When a (001)-oriented surface of Ni2 Sb1 Sn1 (Pmmn) (13.5 Å thick) is calculated with PBEsol+DMFT, the long-time d-shell moment in the paramagnet (maximum over sites) is 0.065 μ_B, the largest instantaneous d-shell magnetic moment is 0.965 μ_B and the mass enhancement factor is 1.217.
We ran PBEsol+DMFT on Vac_Pd× (site 1 of 4) in Ag2 Mo1 Pd9 (P4/mmm) (simulation box of 24 atoms) and found that its long-time d-shell moment in the paramagnet (maximum over sites) is 0.451 μ_B and its largest instantaneous d-shell magnetic moment is 1.923 μ_B.